{"formula": "orthorhombic WMoSi", "sg": "Pmmn, orthorhombic", "xc": "SCAN", "density of states within about 0.2 eV of the Fermi level [states/eV per atom]": 0.410}
{"formula": "tetragonal MgYScPt2", "sg": "I-4m2, tetragonal", "case": "+0.5% biaxial strain in the (001) plane", "xc": "HSE06", "lowest optical phonon at the zone centre (negative if imaginary) [cm⁻¹]": 58.08}